First-principles data

lutetium pyrogermanate (C2/m) was studied in r²SCAN, where its second-order elastic constant C11 equals 262 GPa, its second-order elastic constant C12 equals 100 GPa, its second-order elastic constant C13 equals 113 GPa, its second-order elastic constant C22 equals 184 GPa, its second-order elastic constant C23 equals 118 GPa and its second-order elastic constant C33 equals 209 GPa.